crystal & symmetry & functional & saturation magnetisation μ_0M_s [T] \\
\hline
O10 Pu1 Ta3 & No. 70 & r2SCAN meta-GGA & 0.18 \\